First-principles data

Q: What does rev-vdW-DF2 give for a neutral Sc-on-Ga antisite in ScAl2GaO6 (space group R3) (40-atom supercell, elemental reference states) (remark: doubtful: it includes the strain energy of another functional's geometry)?
A: The formation energy is -4.20 eV.